With GGA-PBE, we obtain for Co4Mn2GeSb (R-3m) a N(E) within ~0.2 eV of EF of 0.303 states/eV per atom, a spin polarisation near the Fermi level of 57.24 % and a maximum spin magnetic moment on a single atom of 3.119 μB.
Calculations on MoSi4C5 (P3m1) (+2.4% axial strain along [11-20] at fixed cross-section) with GGA-PBEsol yield a N(E) within ~0.2 eV of EF of 0.158 states/eV per atom, a strain energy Es of 7.493 meV per atom and a uniaxial tensile stress (negative in compression) of 9.924 GPa.
With GGA-PBEsol, we obtain for CsCl-type lithium auride (Pm-3m) (+3% equibiaxial strain in (111)) a N(E) within ~0.2 eV of EF of 0.233 states/eV per atom, a ⟨vF⟩ of 11.18 10⁵ m/s, a strain energy Es of 11.65 meV per atom and a mean in-plane stress σ∥ (positive = tensile) of 4.068 GPa.
With DFT-LDA, we obtain for a 2D sheet of GeIn2Te4 (in-plane εxx = εyy = +0.75%) a N(E) within ~0.2 eV of EF of 0.244 states/eV per atom.
Calculations on Al3CoPt4 (P3m1) with LDA (VWN) yield a N(E) within ~0.2 eV of EF of 0.680 states/eV per atom, a spin polarisation near the Fermi level of -25.94 % and a maximum spin magnetic moment on a single atom of 0.941 μB.
With rSCAN, we obtain for AgCoGdB2 (I-4m2) a N(E) within ~0.2 eV of EF of 0.556 states/eV per atom, a spin polarisation near the Fermi level of -20.75 % and a maximum spin magnetic moment on a single atom of 6.803 μB.
Calculations on Ge3Si2C (Imm2) (at 10 GPa) with revTPSS yield a N(E) within ~0.2 eV of EF of 0.108 states/eV per atom.
With vdW-DF-cx, we obtain for Mo3W4 (Fmmm) (+1% equibiaxial strain in (001)) a N(E) within ~0.2 eV of EF of 0.534 states/eV per atom.
Calculations on GeSiCSn (Pmn21) with GGA-PBEsol yield a N(E) within ~0.2 eV of EF of 0.277 states/eV per atom.
Calculations on W3Co3GeSi2 (P-62m) with rVV10 yield a N(E) within ~0.2 eV of EF of 0.974 states/eV per atom.
Calculations on BiSn (Cmce) (-0.75% [010] uniaxial strain) with GGA-PBE yield a N(E) within ~0.2 eV of EF of 0.551 states/eV per atom, a strain energy Es of 0.324 meV per atom and a uniaxial tensile stress (negative in compression) of -0.464 GPa.
With PBEsol+SOC, we obtain for anti-CdI2-type silver oxide (+1.5% equibiaxial strain in (0001)) a N(E) within ~0.2 eV of EF of 0.596 states/eV per atom and a ⟨vF⟩ of 3.971 10⁵ m/s.